compound, system, theory, remark, log10 of the rate constant in s⁻¹ at 100 °C, log10 of the rate constant in s⁻¹ at 200 °C, log10 of the rate constant in s⁻¹ at 300 °C, log10 of the rate constant in s⁻¹ at 400 °C
"hydroxylated monoclinic-phase HfO2 (001), bridging OH site density 7.6 per nm²", "reaction O-H* + (O)2HfCl2* → (O)3HfCl* + HCl (later ligand exchange; following O-H* + HfCl4 → O-HfCl3* + HCl and then O-H* + O-HfCl3* → (O)2HfCl2* + HCl; the grafted Hf is bonded to three O of the surface; one surface proton has also moved), 1.06 nm² cell", transition-state theory on ωB97M-V//r2SCAN+rVV10, r2SCAN+rVV10 missed its lab check on barriers; may be largely strain; the products lie above the transition state; the saddle may be that of another motion, -6.7, -2.3, 0.6, 2.6